Computed values

tetragonal CdBeTe2 [P-4m2, No. 115] / r2SCAN + SOC / energy separation of the spin-split valence bands: 0.00 meV / linear-in-k valence-band spin-splitting parameter: 0.07 eV Å / CB spin splitting: 4 meV / conduction band spin splitting parameter αc: 0.18 eV Å
monoclinic HgB2F6 [C2/c, No. 15] / r2SCAN + SOC / energy separation of the spin-split valence bands: 0.00 meV / linear-in-k valence-band spin-splitting parameter: 0.00 eV Å / CB spin splitting: 0.00 meV / conduction band spin splitting parameter αc: 0.00 eV Å